First-principles data

r²SCAN on HSE06 geometries run on wurtzite aluminum nitride in No. 186, Ga at the Al position adjacent to the N self-interstitial, charge +2, spin 1/2, about C1 symmetry, nucleus: Al with 4 N at 1.83 to 2.00 Å, 2.48 Å from the atom with the most spin finished: quadrupole coupling eQVzz/h of ²⁷Al = 20.5 MHz, net spin on the atom (in its Voronoi cell) = 0.020 electrons
DD-PBE0 on HSE06 geometries run on rutile germanium dioxide, Fe at the Ge position, charge -1, spin 5/2, about D2h symmetry, nucleus: Ge with 6 O at 1.83 to 1.92 Å, 3.44 Å from the atom with the most spin, mean of 4 alike finished: quadrupole coupling eQVzz/h of ⁷³Ge = 27.1 MHz, net spin on the atom (in its Voronoi cell) = 0.003 electrons
r²SCAN with semicore states run on a-In–Ga–Zn–O with cation ratio In:Ga:Zn = 1:1:4, O atom (bonded to 2 In and 2 Zn at 2.02 to 2.19 Å), quenched structure 6, no defects (remark: such values missed their lab check; a learned potential made the glass; the sign means little, as η is near 1) finished: quadrupole coupling C_Q of ¹⁷O = 2.60 MHz
HSE06 on r²SCAN geometries run on amorphous gallium zinc oxide with an atomic Ga:Zn ratio of 2:1, Ga atom (neighbours O at 1.88, 1.93 and 1.97 Å; H at 1.84 Å; nearest metal Ga at 2.93 Å; 1.84 Å from the defect) with the most spin in its sphere at an O vacancy with one H 3.0 Å away (charge 0; as H on metal; the missing O was bonded to 2 Ga and 2 Zn; the metals nearest to the vacant site are Ga at 1.9 Å, Zn at 2.1 Å, Ga at 2.1 Å, Zn at 3.2 Å and Ga at 3.2 Å) (remark: not checked against measurements; a learned potential made the glass; this method's Ga and In couplings were 30 to 70% too small in two measured radicals; the isotropic part lacks core polarization; this form is never the stable one in HSE06) finished: isotropic ⁶⁹Ga hyperfine coupling = 2386 MHz, principal ⁶⁹Ga hyperfine value (smallest in size) = 2315 MHz, principal ⁶⁹Ga hyperfine value (middle in size) = 2320 MHz, principal ⁶⁹Ga hyperfine value (largest in size) = 2523 MHz
PBEsol ΔSCF on r²SCAN+rVV10 geometries run on amorphous HfO2 with 6.7 OH per nm², Cl atom (in AlCl2; bonded to Al; accepting 2 H bonds from O) of the adsorbed product of the step O-H* + AlCl3 → O-AlCl2* + HCl, coverage 0.84 per nm² (remark: not checked against measurements; one small patch, and a learned potential made the glass; the product may have lower forms) finished: core-level Cl 2p3/2 binding-energy shift (relative to Cl bonded to Al in gaseous AlCl3) = -2.80 eV
DFT-LDA run on Co-doped wurtzite ZnO with Co on 8.33% of cation sites, zero stress, single Zn44Co4O48 SQS, homogeneous polarization switching via the nonpolar h-BN-like phase (remark: not checked against measurements; a structure has almost no gap, so the k-mesh may be too coarse) finished: switching barrier = 121.0 meV per formula unit, energy of the reversed state relative to the start, with the dopants left in place = -0.2 meV per formula unit
HSE06 on r²SCAN geometries run on amorphous indium gallium oxide with an atomic In:Ga ratio of 2:1, O atom (bonded to 3 In and 1 Ga; 2.83 Å from the defect) at two interstitial H from a split H2 (charge 0; as one H on metal and a hydroxyl; the metals nearest to either H are In at 1.7 Å, Ga at 2.5 Å, In at 2.7 Å, In at 2.8 Å and In at 3.0 Å) (remark: such values missed their lab check; a learned potential made the glass) finished: quadrupole coupling C_Q of ¹⁷O = -1.45 MHz
binary-encounter-Bethe (BEB) theory on G0W0 levels//ωB97X-D3(BJ) run on gaseous AlH3(NMe3), name: trihydrido(trimethylamine)aluminium (remark: not checked against measurements) finished: electron-impact ionization rate coefficient (Maxwellian electrons, kT = 2 eV) = 4.3e-16 m³/s, electron-impact ionization rate coefficient (Maxwellian electrons, kT = 3 eV) = 3.5e-15 m³/s, electron-impact ionization rate coefficient (Maxwellian electrons, kT = 5 eV) = 2.2e-14 m³/s, electron-impact ionization rate coefficient (Maxwellian electrons, kT = 10 eV) = 1.1e-13 m³/s
DFT (PBEsol) run on W solute occupying a host-atom site in the Σ5 (210)/[001] symmetric tilt GB of fcc Cu, GB area per W atom 0.14 nm², pulled perpendicular to the GB at 0 K with Poisson contraction suppressed, GBs spaced 12 Å apart in a 30-site bicrystal of minimum transverse size 3.6 Å (remark: not checked against measurements; usually a few % past an instability) finished: ideal tensile strength (the highest normal stress) = 23.0 GPa
r²SCAN molecular dynamics run on AlAs (aluminum arsenide) in No. 216, Al knock-on, one 10.9 eV recoil event along [0.27 -0.77 1] in a 144-atom cell at 0 K, 4-fold coordinated by As, launched 48° from the vector to a bonded neighbour, initial line of flight passing 1.0 Å from the Al atom 3.9 Å ahead finished: distance of the struck atom from its site (at 405.04 fs) = 4.83 Å
rev-vdW-DF2 run on subsurface interstitial O under the stepped Rh(211) surface, the most weakly bound atom of an adsorbed layer of 5.6 O atoms/nm² (4 per cell), with the others left on the surface, most stable site 2.15 to 4.3 Å deep finished: vibrational frequency of O in the fixed host (lowest of three modes) = 563 cm⁻¹, vibrational frequency of O in the fixed host (middle of three modes) = 586 cm⁻¹, vibrational frequency of O in the fixed host (highest of three modes) = 612 cm⁻¹
PBEsol ΔSCF on r²SCAN+rVV10 geometries run on bare 4H-SiC(11-20), C atom (bonded to 3 H and O) of intact adsorbed MeOH, coverage 0.93 per nm² (remark: not checked against measurements; at best metastable, as a reacted form is lower; less sure, as electrons probably drifted into a level that the hole pulls down) finished: core-level C 1s binding-energy shift (relative to C bonded to 3 H and O in gaseous MeOH) = -0.42 eV
HSE06 on r²SCAN geometries run on a-In–Ga–Zn–O with cation ratio In:Ga:Zn = 4:1:1, Ga atom (bonded to 5 O; 3.26 Å from the defect) at an O vacancy holding one H (charge +1; as H on metal; the missing O was bonded to 3 In and 1 Zn; nearest metals In at 2.2 Å, In at 2.3 Å, Zn at 2.5 Å, In at 2.6 Å and Ga at 3.3 Å) (remark: such values missed their lab check; a learned potential made the glass; the sign means little, as η is near 1) finished: quadrupole coupling C_Q of ⁷¹Ga = -16.4 MHz
rev-vdW-DF2 run on reaction (Cp)* → cyclo[CCHCHCHCH]* + H* on Ir(211) precovered with 5.5 O per nm², 1.09 nm² surface supercell (remark: this method missed its lab check on clean surfaces' barriers) finished: activation barrier from the adsorbed reactant = 1.07 eV, reverse activation barrier from the separately adsorbed products = 0.90 eV, energy of the transition state less that on the clean surface, both relative to the gas = 1.05 eV
PBEsol on HSE06 geometries run on theta-alumina, Hf at the Al position, charge 0, spin 1/2, on the Al site with 6 O at a mean 1.93 Å, about Cs symmetry, nucleus: Al with 6 O at 1.84 to 2.00 Å, 4.39 Å from the atom with the most spin finished: net spin on the atom (in its Voronoi cell) = 0.009 electrons
optB86b-vdW on r²SCAN geometries run on RhSi (rhodium silicide) in No. 62, Zn at the Si position (remark: not checked against measurements) finished: solution energy (against bulk Zn and bulk Si) = 1.37 eV
G0W0@ωB97X-D3(BJ)//ωB97X-D3(BJ) run on gaseous MoCpCl2, name: dichloro(cyclopentadienyl)molybdenum (remark: not checked against measurements) finished: binding energy of occupied level 1 (counted from the highest, with levels of like energy grouped) = 7.7 eV, binding energy of occupied level 2 (counted from the highest, with levels of like energy grouped) = 8.4 eV, binding energy of occupied level 3 (counted from the highest, with levels of like energy grouped) = 9.2 eV, binding energy of occupied level 4 (counted from the highest, with levels of like energy grouped) = 9.9 eV, binding energy of occupied level 5 (counted from the highest, with levels of like energy grouped) = 10.1 eV, binding energy of occupied level 6 (counted from the highest, with levels of like energy grouped) = 10.6 eV
PBEsol (partly with r²SCAN force constants) + T-matrix and Boltzmann transport run on β-silicon nitride, As at the N position, 6h N site, q = -2, As off-site, no free-carrier scattering, 1×10²⁰ cm⁻³ (remark: the same calculation in r2SCAN missed its lab check on dopants that give free carriers; the defect's scattering is probably a little low; this method makes the pure crystal's conductivity far too high) finished: mean phonon-defect scattering rate from the force-constant change alone (2 THz) = 1.3 ns⁻¹, mean phonon-defect scattering rate from the force-constant change alone (3 THz) = 10 ns⁻¹, mean phonon-defect scattering rate from the force-constant change alone (4 THz) = 28 ns⁻¹, mean phonon-defect scattering rate from the force-constant change alone (6 THz) = 200 ns⁻¹, mean phonon-defect scattering rate from the force-constant change alone (8 THz) = 230 ns⁻¹, mean phonon-defect scattering rate from the force-constant change alone (12 THz) = 200 ns⁻¹
PBE0-D3(BJ)//ωB97X-D3(BJ) run on ligand-exchange pathway from Ni(CH2CHCH2)2 + Ga(CH3)3 to Ni(CH2CHCH2)(CH3) + Ga(CH2CHCH2)(CH3)2 in the gas phase (remark: not checked against measurements) finished: reaction enthalpy at 298 K = 148.1 kJ/mol
DFT (PBEsol) run on layered hexagonal GaN co-doped with 4.17 cat% Zn and 4.17 cat% Ge, held flat, relaxed lattice parameters and positions (zero stress), one Ga44Zn2Ge2N48 SQS, no configurational averaging (remark: not checked against measurements) finished: lattice constant a = 3.306 Å, lattice constant c = 4.729 Å
RPBE//rev-vdW-DF2 run on reaction Ru(CH2CHCHCH2)(PhEt)* + O* → Ru(CH2CHCHCH)(PhEt)* + OH* on Ru(0001) precovered with 7.5 O per nm², 1.59 nm² cell, PhEt: ethylbenzene (remark: an adsorbate's ring lies on the surface, and has nearly left its metal; an adsorbed state may be short-lived; the barrier may be far too high, as the path may not begin at the reactant's lowest pose) finished: activation barrier from the separately adsorbed reactants = 2.12 eV
transition-state theory on r²SCAN+rVV10 run on amorphous InGaZnO4 with 6.9 OH per nm², reaction O-SiHCl2* + H2O → O-SiHCl(OH)* + HCl (co-reactant's ligand exchange; following O-H* + SiHCl3 → O-SiHCl2* + HCl; the grafted Si is bonded to one O of the surface), 1.16 nm² cell (remark: this method missed its lab check on barriers; a higher saddle may lie on the way; a lower path may exist; one patch of a glass that a learned potential made) finished: log10 of the rate constant of crossing the barrier in s⁻¹ (from the adsorbed state, 300 °C) = 2.6, log10 of the rate constant of crossing the barrier in s⁻¹ (from the adsorbed state, 400 °C) = 3.9
TASK on r²SCAN geometries run on F-43m SiGe with [Zn_Si] = 1.5×10²¹ cm⁻³ (6.25% of Si sites), neutral dopants arranged periodically in an ordered alloy, fixed undoped r2SCAN cell, without spin-orbit interaction (remark: not checked against measurements) finished: shift of the valence band edge on doping (aligned at the host's cores) = 0.427 eV, spectral weight kept by the valence band edge = 83 %, share of the valence band edge on Zn = 7.3 %, shift of the conduction band edge on doping (aligned at the host's cores) = 0.179 eV, spectral weight kept by the conduction band edge = 96 %, share of the conduction band edge on Zn = 1.7 %
RPBE-D3//r²SCAN+rVV10 run on SiMe3(NMe2) adsorbed on GaN(0001), with three F for every four top Ga atoms, coverage 0.95 × 10¹⁴ cm⁻², molecular state (remark: not checked against measurements; the slab has an unscreened polarization field; a bond of the surface opens) finished: adsorption energy (negative if bound) = -1.56 eV
HSE06-D3(BJ)//r²SCAN+rVV10 run on Si(100)-(2×1):Cl with one Cl on each dimer atom, etch step Cl(g) → Cl (on the site's own Si), with the surface's P-Si and Si-Cl parted, and Si-Cl formed (the first reaction of Cl• near the Si-Si dimer bond of (*Si)2(*SiCl)SiCl; doped with P; P in place of a subsurface Si, two bonds from the site), surface unit cell of 1.18 nm² (remark: not checked against measurements; without the halogen atom's spin-orbit coupling) finished: reaction energy (from the separated reactants to the product) = -3.14 eV
RPBE on r²SCAN geometries run on (110) surface of GaAs, initially bare, with 8.9 chlorine atoms added per square nanometer, recoil ejection of GaCl3 from the surface, outward momentum normal to the surface imparted to the entire GaCl3 moiety, attached via 1 Ga–Cl bond with its Ga lying 1.78 Å beneath the topmost atom, 1.35 nm² simulation cell, 0 K (remark: not checked against measurements) finished: frozen-atom removal energy (to take neutral GaCl3 far away with every atom frozen) = 0.29 eV
RPBE//rev-vdW-DF2 run on Al–I bond cleavage in surface-bound Al(CH3CH(CH2)CH3)3I, giving adsorbed Al(CH3CH(CH2)CH3)3 and adsorbed I, on Al-terminated D023 ZrAl3(110) (remark: an adsorbate has partly split; a reactant or product has no intact minimum) finished: activation barrier from the adsorbed reactant = 0.71 eV
HSE06 hybrid DFT run on Si dangling bond (backed by three C) with Sb in place of the Si near the interface of nitrided SiO2 on the polar faces of 4H-SiC, Si-face 4H-SiC(0001)/nitrided SiO2 interface 1, 0.7 Å on the 4H-SiC side (remark: one site in one model; one charge is only metastable; this method missed its lab check) finished: transition level above valence band of 4H-SiC (+2/+1) = -0.70 eV
DD-r²SCAN run on cubic zinc selenide, Zn vacancy defect, net spin moment: 1 μB for charge -1, 0 μB for charge -2 (remark: such barriers missed their lab check, and real ones can be far lower) finished: classical capture barrier from the configuration-coordinate curves (electron capture at charge -1) = 1.58 eV
rev-vdW-DF2 run on SiH2Cl adsorbed on Sc/Si-terminated ScSi(010) (axes c < a < b) (remark: some starts fell apart, so it may be short-lived) finished: net Bader charge on the adsorbate = -1.04 e
r²SCAN-D4//ωB97X-D3(BJ) run on gas-phase ligand exchange MoO2(acac)2 + SiH2I2 → MoO2(acac)I + SiH2IOC(CH3)(CHC(CH3)(O)), acac: acetylacetonate (remark: not checked against measurements; a far lower saddle may exist) finished: activation enthalpy at 298 K (from separated reactants, singlet path) = 29.8 kJ/mol
HSE06 hybrid DFT run on SiO2 on Si0.75Ge0.25(110) strained to Si, Si dangling bond (backed by three Si, a centre of the Pb family) near the interface, 0.7 Å into the Si0.75Ge0.25 from interface 2, total charge 0, reaction: Si-H + H2O → Si-OH + H2 (remark: one path at one site in one model; the bonds that change differ from those named; the reactants have a lower arrangement; not checked against measurements) finished: forward barrier = 1.23 eV